Simulation summary

* CdMoF₆ [R3̄, #148], +1.6% (0001) biaxial strain: r2SCAN meta-GGA magnetic moment 0.2 μ_B/atom
* TaSi₅C₆ [P4̄m2, #115]: DFT (PBEsol) (remark: without LO-TO splitting) ω_max(Γ) 867 cm-1
* MgAl₂Se₂S₂ [C2, #5]: DFT (PBEsol) bulk modulus K 42 GPa
* Sn₂HfF₈ [C2/m, #12], +1.5% (001) biaxial strain: rev-vdW-DF2 volume 17 A^3/atom